Simulation summary

Mo3 Si1 (Pm-3n), interstitial chlorine diffusion, under 1 bar of Cl2, as if the solution stayed dilute and no compound formed | RPBE + harmonic transition-state theory on rescaled r²SCAN geometries and vibrations (remark: not checked against measurements; one hop wasn't confirmed by a DFT saddle, so a barrier may be higher) | log10 of the permeability in atoms/(m s) (100 °C): -87.7 | log10 of the permeability in atoms/(m s) (400 °C): -41.0 | log10 of the permeability in atoms/(m s) (800 °C): -19.3